DFT results

[PET-OMat-S (machine-learned potential)] L12 Ni3Pt, (110) plane strained biaxially by +2%: lowest zone-center optical phonon frequency (negative if imaginary) = 137.7 cm^-1
[PET-OMAD-S (machine-learned potential)] δ-Al3Pd2 (remark: without LO-TO splitting): highest-frequency Γ mode without LO–TO splitting = 337 cm^-1
[GFN1-xTB (tight binding)] B3N2P [I-4m2]: cell volume per atom = 7.8 Å3/atom
[r²SCAN] CdSnSTe [Cm]: E_form = -0.40 eV atom⁻¹
[GGA-PBEsol] InSiCN [P3m1] (remark: without LO-TO splitting): highest-frequency Γ mode without LO–TO splitting = 804 cm^-1
[MACE-MPA-0 (machine-learned potential)] Au4AgIn [C2/m]: lowest zone-center optical phonon frequency (negative if imaginary) = 47.95 cm^-1
[HSE] Pb2Cd2S3Te [Cm], -0.8% uniaxial strain along [010] (remark: without LO-TO splitting): highest-frequency Γ mode without LO–TO splitting = 241 cm^-1
[AM05] α-B [R-3m], at 5 GPa: theoretical bandgap = 1.41 eV; vs observed: B (phase not stated) at ambient pressure: band gap = 1.55 eV (298 K)
[GGA-PBEsol] NaLuO2 [P63/mmc]: E_form = -2.86 eV atom⁻¹
[PET-OMAD-S+D3(BJ) (machine-learned potential)] SiBr4 [I-42m], at 4 GPa: lowest zone-center optical phonon frequency (negative if imaginary) = 78.45 cm^-1
[r2SCAN+D3(BJ)-ATM] Pd2La2O5 [P4_2/m]: average electronic part of the relative permittivity = 6.580, directionally averaged long-wavelength refractive index = 2.565
[r²SCAN] CuCa2 [I4/mmm]: E_form = -0.01 eV atom⁻¹
[PET-OMAD-S (machine-learned potential)] W4MoC5 [Amm2]: lowest zone-center optical phonon frequency (negative if imaginary) = 158.5 cm^-1
[HSE] MgZn5S4Te2 [Cm]: ρ = 4.368 g/cm3, nearest-neighbor distance averaged over all atoms = 2.416 Å, cell length a = 14.95 Å, length of lattice vector b = 4.048 Å, unit cell dimension c = 9.592 Å, β angle of the conventional unit cell = 105.7 deg
[MACE-MPA-0 (machine-learned potential)] Cd2Zn2S3Te [P3m1]: modulus of rigidity (Hill average) = 13.57 GPa, Young's modulus (Voigt–Reuss–Hill average) = 37.02 GPa, C11 = 60.99 GPa, C12 = 35.63 GPa, C13 = 31.47 GPa, C33 = 94.07 GPa
[EAM (force field)] PdCuTi6 [Pm-3]: polycrystalline longitudinal elastic wave velocity v_l = 4.937 km/s, shear sound speed (polycrystalline) = 1.993 km/s, Debye temperature derived from elastic moduli = 260.9 K